Formula & System & Theory & Remark & Isotropic ¹⁷O hyperfine coupling [MHz] & Principal ¹⁷O hyperfine value (smallest in size) [MHz] & Principal ¹⁷O hyperfine value (middle in size) [MHz] & Principal ¹⁷O hyperfine value (largest in size) [MHz] \\
\hline
amorphous indium gallium zinc oxide with an atomic ratio of In:Ga:Zn = 1:3:2 & O atom (neighbours Ga at 1.88 Å (which has 4 O), Zn at 2.05 Å (4 O), Zn at 2.10 Å (5 O), Zn at 2.14 Å (5 O); 2.47 Å from the defect) at an O vacancy (charge +1; the missing O was bonded to 3 Ga; nearest metals Ga at 1.7 Å, Ga at 1.7 Å, Zn at 3.1 Å, Ga at 3.3 Å and Zn at 3.3 Å) & DFT-r2SCAN & not checked against measurements; a learned potential made the glass; this form is never the stable one in HSE06 & -48.1 & -37.7 & -38.2 & -68.3 \\
low-density amorphous InGaZnO4 (5.24 g/cm³) & O atom (neighbours Ga at 1.88 Å (which has 4 O), Zn at 1.92 Å (4 O), Ga at 1.94 Å (4 O), Ga at 2.34 Å (5 O); 2.44 Å from the defect) at an O vacancy holding two H (charge +1; as two H on metals; the missing O was bonded to 2 In and 2 Zn; nearest metals In at 2.0 Å, In at 2.2 Å, Zn at 2.2 Å, Zn at 2.3 Å and Ga at 3.4 Å) & HSE06 on r2SCAN geometries & a learned potential made the glass; this form is never the stable one in HSE06 & -20.4 & -2.7 & -3.1 & -55.3 \\
amorphous Ga-Zn oxide (Ga:Zn = 1:2) & O atom (neighbours Zn at 1.92 Å (which has 3 O), Zn at 1.93 Å (4 O), Zn at 1.96 Å (4 O), Zn at 2.05 Å (5 O); 3.56 Å from the defect) at an O vacancy (charge +1; the missing O was bonded to 1 Ga and 3 Zn; nearest metals Zn at 2.0 Å, Zn at 2.1 Å, Zn at 2.3 Å, Zn at 3.0 Å and Ga at 3.0 Å) & HSE06 on r2SCAN geometries & not checked against measurements; a learned potential made the glass; this form is never the stable one in HSE06 & -36.4 & -27.7 & -27.9 & -53.6 \\
amorphous ternary oxide containing gallium and zinc in a mole ratio of 1 to 1 & O atom (neighbours Ga at 1.82 Å (which has 4 O), Zn at 1.88 Å (4 O), Zn at 1.93 Å (4 O); 2.53 Å from the defect) at an O vacancy holding two H (charge +1; as two H on metals; the missing O was bonded to 2 Ga and 1 Zn; nearest metals Ga at 2.0 Å, Zn at 2.0 Å, Ga at 2.4 Å, Zn at 3.1 Å and Ga at 3.2 Å) & LAK on r2SCAN geometries & a learned potential made the glass; the structure isn't a minimum in HSE06; this form is never the stable one in HSE06 & -27.2 & -14.4 & -14.9 & -52.4 \\
amorphous indium gallium zinc oxide with an atomic ratio of In:Ga:Zn = 2:1:1 & O atom (neighbours Zn at 2.06 Å (which has 4 O), In at 2.11 Å (5 O), In at 2.12 Å (5 O), In at 2.40 Å (6 O); 3.09 Å from the defect) at an O vacancy (charge +1; the missing O was bonded to 3 In and 1 Zn; nearest metals In at 2.1 Å, Zn at 2.2 Å, In at 2.3 Å, In at 2.5 Å and Ga at 3.3 Å) & LAK on r2SCAN geometries & not checked against measurements; a learned potential made the glass; it may ionize in a larger cell; this form is never the stable one in HSE06 & -59.0 & -51.5 & -51.6 & -73.9 \\
amorphous In-Ga-Zn oxide (In:Ga:Zn = 1:2:1) & O atom (neighbours Ga at 1.87 Å (which has 4 O), Ga at 2.03 Å (6 O), Zn at 2.11 Å (4 O), In at 2.28 Å (4 O); 4.24 Å from the defect) at an O vacancy holding one H (charge 0; as H on metal; the missing O was bonded to 1 In and 2 Ga; nearest metals Ga at 1.9 Å, In at 2.6 Å, Ga at 2.7 Å, In at 3.0 Å and In at 3.6 Å) & HSE06 on r2SCAN geometries & not checked against measurements; a learned potential made the glass; this form is never the stable one in HSE06 & -60.2 & -47.5 & -47.8 & -85.3 \\
amorphous In-Ga-Zn oxide (In:Ga:Zn = 4:2:3) & O atom (neighbours In at 2.16 Å (which has 5 O), In at 2.17 Å (4 O), In at 2.25 Å (6 O), In at 2.33 Å (6 O); 2.86 Å from the defect) at an O vacancy (charge +1; the missing O was bonded to 3 In and 1 Zn; nearest metals Zn at 2.0 Å, In at 2.1 Å, In at 2.5 Å, In at 3.0 Å and Zn at 3.6 Å) & HSE06 on r2SCAN geometries & not checked against measurements; a learned potential made the glass; it may ionize in a larger cell; this form is never the stable one in HSE06 & -106 & -94.0 & -94.0 & -131 \\
amorphous In-Ga oxide (In:Ga = 1:5) & O atom (neighbours Ga at 1.84 Å (which has 3 O), Ga at 1.89 Å (4 O), Ga at 1.99 Å (5 O); 2.83 Å from the defect) at an O vacancy (charge +1; the missing O was bonded to 3 Ga; nearest metals Ga at 1.8 Å, Ga at 1.8 Å, Ga at 2.0 Å, Ga at 3.3 Å and Ga at 3.5 Å) & DFT-r2SCAN & not checked against measurements; a learned potential made the glass; this form is never the stable one in HSE06 & -55.2 & -44.8 & -45.7 & -75.0 \\
amorphous ternary oxide containing indium and zinc in a mole ratio of 1 to 1 & O atom (neighbours Zn at 2.11 Å (which has 4 O), In at 2.12 Å (5 O), In at 2.15 Å (5 O), In at 2.22 Å (6 O); 3.47 Å from the defect) at an O vacancy (charge +1; the missing O was bonded to 3 In and 1 Zn; nearest metals Zn at 1.8 Å, In at 2.1 Å, In at 2.1 Å, In at 2.9 Å and In at 3.1 Å) & HSE06 on r2SCAN geometries & not checked against measurements; a learned potential made the glass; it may ionize in a larger cell; this form is never the stable one in HSE06 & -47.7 & -38.2 & -38.3 & -66.6 \\
amorphous ternary oxide containing indium and zinc in a mole ratio of 1 to 5 & O atom (neighbours Zn at 1.91 Å (which has 4 O), Zn at 1.91 Å (4 O), In at 2.07 Å (6 O); H at 2.29 Å; 2.29 Å from the defect) at interstitial H (charge 0; as H on metal; nearest metals Zn at 1.8 Å, In at 2.0 Å, Zn at 2.8 Å, Zn at 2.9 Å and Zn at 3.0 Å) & HSE06 on r2SCAN geometries & a learned potential made the glass; the structure isn't a minimum in HSE06; this form is never the stable one in HSE06 & -36.5 & -12.6 & -13.0 & -83.9 \\
glassy Ga2O3 & O atom (neighbours Ga at 1.84 Å (which has 3 O), Ga at 1.94 Å (5 O), Ga at 1.99 Å (6 O); 2.9 Å from the defect) at an O vacancy (charge +1; the missing O was bonded to 3 Ga; nearest metals Ga at 1.6 Å, Ga at 1.9 Å, Ga at 2.3 Å, Ga at 3.0 Å and Ga at 3.7 Å) & DFT-r2SCAN & not checked against measurements; a learned potential made the glass; this form is never the stable one in HSE06 & -43.3 & -32.6 & -33.0 & -64.3 \\
amorphous ternary oxide containing indium and gallium in a mole ratio of 3 to 1 & O atom (neighbours Ga at 1.81 Å (which has 3 O), Ga at 1.90 Å (5 O), In at 2.28 Å (6 O); 2.92 Å from the defect) at an O vacancy (charge +1; the missing O was bonded to 2 In and 1 Ga; nearest metals Ga at 2.0 Å, In at 2.3 Å, In at 2.4 Å, Ga at 2.9 Å and In at 3.5 Å) & LAK on r2SCAN geometries & not checked against measurements; a learned potential made the glass; it may ionize in a larger cell; this form is never the stable one in HSE06 & -39.8 & -33.5 & -33.9 & -51.9 \\
amorphous indium gallium zinc oxide with an atomic ratio of In:Ga:Zn = 3:1:2 & O atom (neighbours Zn at 2.02 Å (which has 5 O), Zn at 2.06 Å (5 O), In at 2.11 Å (4 O), In at 2.16 Å (6 O); 2.62 Å from the defect) at interstitial H (charge 0; as H on metal; nearest metals Zn at 1.9 Å, In at 2.0 Å, Ga at 2.6 Å, In at 2.9 Å and Zn at 3.0 Å) & HSE06 on r2SCAN geometries & a learned potential made the glass; the structure isn't a minimum in HSE06; this form is never the stable one in HSE06 & -14.8 & 8.7 & 9.4 & -62.6 \\
amorphous In-Ga-Zn oxide (In:Ga:Zn = 3:1:1) & O atom (neighbours Ga at 1.88 Å (which has 5 O), Zn at 1.98 Å (4 O), In at 2.22 Å (4 O), In at 2.49 Å (6 O); 3.49 Å from the defect) at an O vacancy (charge +1; the missing O was bonded to 4 In; nearest metals In at 2.2 Å, In at 2.2 Å, In at 2.3 Å, In at 2.3 Å and Ga at 3.8 Å) & LAK on r2SCAN geometries & not checked against measurements; a learned potential made the glass; it may ionize in a larger cell; this form is never the stable one in HSE06 & -33.9 & -26.3 & -26.5 & -48.9 \\
amorphous ternary oxide containing indium and gallium in a mole ratio of 1 to 2 & O atom (neighbours Ga at 1.88 Å (which has 4 O), In at 2.11 Å (5 O), In at 2.14 Å (5 O); 2.93 Å from the defect) at an O vacancy (charge +1; the missing O was bonded to 4 In; nearest metals In at 2.2 Å, In at 2.3 Å, In at 2.3 Å, Ga at 3.3 Å and Ga at 3.6 Å) & DFT-r2SCAN & not checked against measurements; a learned potential made the glass; it may ionize in a larger cell; this form is never the stable one in HSE06 & -94.0 & -82.0 & -82.0 & -119 \\
amorphous ternary oxide containing gallium and zinc in a mole ratio of 5 to 1 & O atom (neighbours Ga at 1.87 Å (which has 5 O), Zn at 1.87 Å (4 O), Ga at 1.88 Å (3 O); 3.17 Å from the defect) at an O vacancy (charge +1; the missing O was bonded to 3 Ga; nearest metals Ga at 2.0 Å, Ga at 2.4 Å, Ga at 2.5 Å, Ga at 3.1 Å and Zn at 3.5 Å) & LAK on r2SCAN geometries & not checked against measurements; a learned potential made the glass; this form is never the stable one in HSE06 & -65.4 & -52.1 & -52.4 & -91.8 \\
amorphous ternary oxide containing indium and zinc in a mole ratio of 2 to 1 & O atom (neighbours Zn at 1.96 Å (which has 4 O), In at 2.08 Å (5 O), In at 2.11 Å (5 O); 2.92 Å from the defect) at an O vacancy (charge +1; the missing O was bonded to 3 In; nearest metals In at 1.5 Å, In at 1.9 Å, In at 3.4 Å, Zn at 3.5 Å and In at 3.5 Å) & HSE06 on r2SCAN geometries & not checked against measurements; a learned potential made the glass; it may ionize in a larger cell; this form is never the stable one in HSE06 & -22.1 & -15.6 & -15.8 & -34.8 \\
amorphous ternary oxide containing indium and gallium in a mole ratio of 1 to 1 & O atom (neighbours Ga at 1.91 Å (which has 4 O), In at 2.05 Å (4 O), In at 2.19 Å (5 O); 3.4 Å from the defect) at an O vacancy holding one H (charge 0; as H on metal; the missing O was bonded to 3 In and 1 Ga; nearest metals In at 1.6 Å, Ga at 2.2 Å, In at 2.3 Å, In at 3.3 Å and Ga at 3.6 Å) & DFT-r2SCAN & not checked against measurements; a learned potential made the glass; this form is never the stable one in HSE06 & -37.1 & -25.3 & -25.6 & -60.6 \\
amorphous In-Ga-Zn oxide (In:Ga:Zn = 5:1:3) & O atom (neighbours In at 2.11 Å (which has 5 O), In at 2.14 Å (5 O), In at 2.14 Å (5 O); 2.38 Å from the defect) at an O vacancy (charge +1; the missing O was bonded to 3 In and 1 Zn; nearest metals Zn at 1.8 Å, In at 2.1 Å, In at 2.2 Å, In at 2.8 Å and Zn at 3.0 Å) & HSE06 on r2SCAN geometries & not checked against measurements; a learned potential made the glass; it may ionize in a larger cell; this form is never the stable one in HSE06 & -75.8 & -68.7 & -69.6 & -89.3 \\
amorphous indium gallium zinc oxide with an atomic ratio of In:Ga:Zn = 2:1:3 & O atom (neighbours Zn at 1.98 Å (which has 3 O), In at 2.09 Å (5 O), In at 2.16 Å (6 O), In at 2.23 Å (4 O); 2.53 Å from the defect) at an O vacancy holding one H (charge 0; as H on metal; the missing O was bonded to 2 In and 2 Zn; nearest metals Zn at 1.9 Å, In at 2.0 Å, Zn at 2.0 Å, In at 2.5 Å and In at 3.5 Å) & DFT-r2SCAN & not checked against measurements; a learned potential made the glass; it may ionize in a larger cell; this form is never the stable one in HSE06 & -44.0 & -35.7 & -35.9 & -60.5 \\
amorphous indium gallium zinc oxide with an atomic ratio of In:Ga:Zn = 3:2:1 & O atom (neighbours Ga at 1.99 Å (which has 5 O), Zn at 2.10 Å (5 O), In at 2.16 Å (6 O), In at 2.27 Å (6 O); 6.46 Å from the defect) at interstitial H (charge 0; as H on metal; nearest metals Ga at 1.8 Å, In at 2.0 Å, Zn at 2.4 Å, In at 2.5 Å and Ga at 2.8 Å) & HSE06 on r2SCAN geometries & a learned potential made the glass; the structure isn't a minimum in HSE06; this form is never the stable one in HSE06 & -12.3 & 3.4 & 3.9 & -44.3 \\
amorphous In-Ga-Zn oxide (In:Ga:Zn = 10:1:1) & O atom (neighbours In at 2.09 Å (which has 3 O), In at 2.20 Å (5 O), In at 2.27 Å (6 O), In at 2.31 Å (6 O); 3.32 Å from the defect) at an O vacancy (charge +1; the missing O was bonded to 3 In; nearest metals In at 1.7 Å, In at 2.1 Å, In at 2.7 Å, In at 3.0 Å and In at 3.5 Å) & LAK on r2SCAN geometries & not checked against measurements; a learned potential made the glass; the structure isn't a minimum in HSE06; this form is never the stable one in HSE06 & -37.6 & -26.2 & -26.6 & -59.8 \\
amorphous indium gallium zinc oxide with an atomic ratio of In:Ga:Zn = 1:3:6 & O atom (neighbours Ga at 1.79 Å (which has 3 O), Zn at 1.91 Å (4 O), Zn at 1.94 Å (4 O); 3.23 Å from the defect) at an O vacancy (charge +1; the missing O was bonded to 1 Ga and 2 Zn; nearest metals Ga at 1.6 Å, Zn at 1.7 Å, Zn at 2.6 Å, Ga at 3.0 Å and Zn at 3.7 Å) & HSE06 on r2SCAN geometries & not checked against measurements; a learned potential made the glass; this form is never the stable one in HSE06 & -19.3 & -6.5 & -7.0 & -44.6 \\
amorphous indium gallium zinc oxide with an atomic ratio of In:Ga:Zn = 1:1:4 & O atom (neighbours Ga at 1.82 Å (which has 3 O), In at 2.07 Å (5 O), Zn at 2.11 Å (4 O); 4.0 Å from the defect) at an O vacancy holding one H (charge 0; as H on metal; the missing O was bonded to 2 Ga and 2 Zn; nearest metals Zn at 1.4 Å, Ga at 1.9 Å, Ga at 2.3 Å, Zn at 2.6 Å and Zn at 3.0 Å) & LAK on r2SCAN geometries & not checked against measurements; a learned potential made the glass; this form is never the stable one in HSE06 & -47.2 & -25.3 & -25.6 & -90.7 \\